scalar-relativistic PBE0 predicts that the isolated neutral Sn–Ta diatomic system (lowest electronic state found, relative to the separated-atom limit) (remark: not checked against measurements) has an interatomic potential at 0.4 Å of 8070.3 eV, an interatomic potential at 0.45 Å of 5558.0 eV, an interatomic potential at 0.5 Å of 3942.2 eV, an interatomic potential at 0.6 Å of 2139.6 eV, an interatomic potential at 0.7 Å of 1224.1 eV and an interatomic potential at 0.8 Å of 718.9 eV.
scalar-relativistic PBE0 gives the isolated neutral F–W diatomic system (lowest electronic state found, relative to the separated-atom limit) (remark: not checked against measurements; lacks spin-orbit coupling, which matters here) an interatomic potential at 0.8 Å of 163.8 eV, an interatomic potential at 0.9 Å of 95.33 eV, an interatomic potential at 1 Å of 55.29 eV, an interatomic potential at 1.1 Å of 31.18 eV, an interatomic potential at 1.2 Å of 16.33 eV and an interatomic potential at 1.3 Å of 7.254 eV.
scalar-relativistic ωB97M-V gives the isolated neutral V–Ni diatomic system (lowest electronic state found, relative to the separated-atom limit) (remark: not checked against measurements) an interatomic potential at 0.2 Å of 11730.9 eV, an interatomic potential at 0.25 Å of 7115.2 eV, an interatomic potential at 0.3 Å of 4567.2 eV, an interatomic potential at 0.35 Å of 3095.4 eV, an interatomic potential at 0.4 Å of 2196.1 eV and an interatomic potential at 0.45 Å of 1575.7 eV.
scalar-relativistic r²SCAN gives an isolated pair of neutral Cr and W atoms (lowest electronic state found, relative to the separate atoms) (remark: not checked against measurements; lacks spin-orbit coupling, which matters here) an interatomic potential at 1 Å of 120.7 eV, an interatomic potential at 1.1 Å of 69.36 eV, an interatomic potential at 1.2 Å of 38.74 eV, an interatomic potential at 1.3 Å of 20.49 eV, an interatomic potential at 1.4 Å of 9.856 eV and an interatomic potential at 1.5 Å of 3.939 eV.
scalar-relativistic MP2 predicts that the isolated neutral Si–Tl diatomic system (lowest electronic state found, relative to the separated-atom limit) (remark: not checked against measurements; lacks spin-orbit coupling, which matters here) has an interatomic potential at 1 Å of 136.9 eV, an interatomic potential at 1.1 Å of 87.22 eV, an interatomic potential at 1.2 Å of 56.44 eV, an interatomic potential at 1.3 Å of 36.86 eV, an interatomic potential at 1.4 Å of 24.07 eV and an interatomic potential at 1.5 Å of 15.54 eV.
scalar-relativistic ωB97M-V gives the isolated neutral Ag–Ir diatomic system (lowest electronic state found, relative to the separated-atom limit) (remark: not checked against measurements) an interatomic potential at 0.4 Å of 8059.4 eV, an interatomic potential at 0.45 Å of 5581.2 eV, an interatomic potential at 0.5 Å of 3976.3 eV, an interatomic potential at 0.6 Å of 2171.6 eV, an interatomic potential at 0.7 Å of 1245.1 eV and an interatomic potential at 0.8 Å of 725.7 eV.
scalar-relativistic MP2 predicts that the isolated neutral Zr–La diatomic system (lowest electronic state found, relative to the separated-atom limit) (remark: not checked against measurements; far from CCSD(T), as second order isn't enough) has an interatomic potential at 1.8 Å of 5.844 eV.
scalar-relativistic MP2 gives the isolated neutral Al–Si diatomic system (lowest electronic state found, relative to the separated-atom limit) (remark: not checked against measurements) an interatomic potential at 0.125 Å of 9380.9 eV, an interatomic potential at 0.15 Å of 6915.2 eV, an interatomic potential at 0.2 Å of 4069.9 eV, an interatomic potential at 0.25 Å of 2560.0 eV, an interatomic potential at 0.3 Å of 1704.3 eV and an interatomic potential at 0.35 Å of 1196.8 eV.
scalar-relativistic ωB97M-V gives an isolated system of two neutral arsenic atoms (lowest electronic state found, relative to the separated-atom limit) (remark: not checked against measurements) an interatomic potential at 2 Å of -3.531 eV.
scalar-relativistic CCSD(T) predicts that the isolated neutral He–Xe diatomic system (lowest electronic state found, relative to the separated-atom limit) (remark: the same calculation in r2SCAN missed its lab check on noble gases' repulsion below 80 eV) has an interatomic potential at 1 Å of 33.05 eV, an interatomic potential at 1.1 Å of 24.08 eV, an interatomic potential at 1.2 Å of 17.93 eV, an interatomic potential at 1.3 Å of 13.47 eV, an interatomic potential at 1.4 Å of 10.13 eV and an interatomic potential at 1.5 Å of 7.597 eV.
scalar-relativistic PBE0 gives an isolated pair of neutral Be and Ca atoms (lowest electronic state found, relative to the separate atoms) (remark: not checked against measurements) an interatomic potential at 0.07 Å of 10273.2 eV, an interatomic potential at 0.1 Å of 6094.4 eV, an interatomic potential at 0.125 Å of 4301.0 eV, an interatomic potential at 0.15 Å of 3197.8 eV, an interatomic potential at 0.2 Å of 1947.1 eV and an interatomic potential at 0.25 Å of 1266.3 eV.
scalar-relativistic r²SCAN gives the isolated neutral Sn–Pt diatomic system (lowest electronic state found, relative to the separated-atom limit) (remark: not checked against measurements; lacks spin-orbit coupling, which matters here) an interatomic potential at 1.8 Å of 3.638 eV, an interatomic potential at 2 Å of -2.229 eV and an interatomic potential at 2.2 Å of -4.210 eV.